Calculated properties

r²SCAN run on cubic LaAu4Sb in F-43m finished: ⟨q_Bader⟩(La) = 1.73 e, ⟨q_Bader⟩(Au) = -0.37 e, ⟨q_Bader⟩(Sb) = -0.24 e
r²SCAN run on monoclinic Nb2RuPd6 in C2/m finished: reflectivity for light of wavelength 450 nm = 60 %, reflectivity for light of wavelength 550 nm = 61 %, reflectivity for light of wavelength 633 nm = 61 %, reflectivity for light of wavelength 650 nm = 60 %